Computed values

Formula, System, Theory, Remark, Result
amorphous InGaZnO4, "O atom (bonded to 3 In; 3.08 Å from the defect) at an O vacancy (charge 0; the missing O was bonded to 2 Ga and 1 Zn; nearest metals Ga at 1.4 Å, Ga at 1.5 Å, Zn at 2.8 Å, In at 2.9 Å and In at 3.4 Å)", r²SCAN, not checked against measurements; a learned potential made the glass; includes a lasting rearrangement of the glass; with the core hole its sign may differ, initial-state O 1s binding-energy shift (relative to its element's mean in the defect-free film) -0.10 eV; initial-state O 1s binding-energy shift (relative to the same atom without the defect) 0.00 eV
shorted capacitor of wurtzite Al0.67Sc0.33N (0001) on Pt(111) and under Ti-ended TiN(111), "8 cation planes thick, ordered alloy with zigzag chains of the rarer cation, fcc Pt and rock-salt TiN strained to fit the film, abrupt single-domain model, polarized toward the top interface", r2SCAN+rVV10, not checked against measurements; the top electrode is strained by up to 5.6%, out-of-plane polarization in the film's middle as a share of the bulk's 100 %
splitting of RuH(PF2)(PF3)2* into co-products RuH(PF3)2* and PF2* on the (0001) face of ruthenium, -, harmonic transition-state theory on optB88-vdW//rev-vdW-DF2, the same calculation in rev-vdW-DF2 missed its lab check on barriers; a bond is so stretched that an adsorbate may be little more than its pieces; a ligand is bound by another atom than usual; the saddle has no imaginary mode on a rigid slab; an earlier saddle may be higher, "log10 of the backward rate constant in s⁻¹ (300 °C, per site at unit coverages) 9.3"
amorphous In-Zn oxide (In:Zn = 1:1), "Zn atom (bonded to 4 O; 2.97 Å from the defect) at an O vacancy holding one H (charge -1; as H on metal; the missing O was bonded to 3 In and 1 Zn; nearest metals In at 1.7 Å, In at 2.3 Å, In at 2.5 Å, In at 2.5 Å and Zn at 3.5 Å)", LAK on r2SCAN geometries, "such values missed their lab check; a learned potential made the glass; it may ionize in a larger cell; metals trap two of the electrons, and in HSE06 such forms are almost never as stable as charge +1; the sign means little, as η is near 1", quadrupole coupling C_Q of ⁶⁷Zn 15.7 MHz